crystal & system & theory & result \\
\hline
second reaction intermediate of Si-Sn bond breaking in the wet etching of SiGeSn by aqueous HF$_2$⁻ (cluster model SiF$_3$-SnH$_3$) & 3 further explicit waters, etchant at 1 mol/L, associative path; at this point: adduct & ωB97M-V/SMD//B3LYP-D4 & Wiberg bond index of the Si–Sn bond to the leaving group 0.72; IAO partial charge of the central Si 1.74 e; charge of the departing Sn atom in the intrinsic atomic orbital basis 0.20 e \\
third transition state (TS3) in the mechanism by which HF breaks the Si–Sn bond of SiH$_2$(OH)-SnH$_3$ (a cluster representing SiGeSn) in water & 3 further explicit waters, etchant at 1 mol/L, associative path; at this point: Si-Sn breaks and H transfer & ωB97M-V/SMD//B3LYP-D4 & Wiberg bond index of the Si–Sn bond to the leaving group 0.67; IAO partial charge of the central Si 1.14 e; charge of the departing Sn atom in the intrinsic atomic orbital basis 0.14 e \\
second transition state in the aqueous oxidation of the Si-Sn bond of SiH3-SnH3 (a cluster model of SiGeSn) by H2O2 & 3 further explicit waters, etchant at 1 mol/L, multistep oxidation; at this point: Sn-O forms, O-O breaks and 2 H transfers & ωB97M-V/SMD//B3LYP-D4 & Wiberg bond index of the Si–Sn bond to the leaving group 0.03; IAO partial charge of the central Si 1.02 e; charge of the departing Sn atom in the intrinsic atomic orbital basis -0.16 e \\
first saddle point along the Si–Sn bond-breaking path for SiH$_3$-SnH$_3$ (SiGeSn cluster model) + H2O in the aqueous phase & 3 further explicit waters, in pure water, direct path with no adduct; at this point: Si-O forms, Si-Sn breaks and H transfer & ωB97M-V/SMD//B3LYP-D4 & Wiberg bond index of the Si–Sn bond to the leaving group 0.27; IAO partial charge of the central Si 0.91 e; charge of the departing Sn atom in the intrinsic atomic orbital basis -0.13 e; Wiberg bond index of the forming Si–O bond 0.56 \\
first transition state in the aqueous oxidation of the Si-Sn bond of SiF3-SnH3 (a cluster model of SiGeSn) by HO2⁻ & 3 further explicit waters, etchant at 1 mol/L, multistep oxidation; at this point: Si-O forms and H transfer & ωB97M-V/SMD//B3LYP-D4 & Wiberg bond index of the Si–Sn bond to the leaving group 0.90; IAO partial charge of the central Si 1.57 e; charge of the departing Sn atom in the intrinsic atomic orbital basis 0.51 e; Wiberg bond index of the forming Si–O bond 0.07 \\
third transition state in the aqueous cleavage of the Si-Sn bond of SiF3-SnH3 (a cluster model of SiGeSn) by F⁻ & 3 further explicit waters, etchant at 1 mol/L, associative path; at this point: Si-Sn breaks & ωB97M-V/SMD//B3LYP-D4 & Wiberg bond index of the Si–Sn bond to the leaving group 0.25; IAO partial charge of the central Si 1.98 e; charge of the departing Sn atom in the intrinsic atomic orbital basis -0.09 e \\